{"compound": "CsVF3", "space_group": "P6_3/mmc", "method": "r2SCAN+U", "ρ [g cm⁻³]": 4.90, "decomposition energy ΔE_d (compound minus competing phases) [meV atom⁻¹]": -21}
{"compound": "Na8MgIn6TiS16", "space_group": "R-3m", "method": "DFT-HSE06", "volume [Å³ per atom]": 21}
{"compound": "LaHfNbO5", "space_group": "Pca2_1", "method": "DFT-r2SCAN", "decomposition energy ΔE_d (compound minus competing phases) [meV atom⁻¹]": 45}
{"compound": "TaPtTe3", "space_group": "C2/m", "method": "r2SCAN+rVV10", "ρ [g cm⁻³]": 9.82, "decomposition energy ΔE_d (compound minus competing phases) [meV atom⁻¹]": 181, "cohesive energy [eV/atom]": 4.68, "density of states at the Fermi level [per eV per atom]": 0.39}